Calculated properties

r²SCAN gives F_i migration in zinc-blende ZnTe (singly negative) a migration barrier in all three dimensions of 0.95 eV.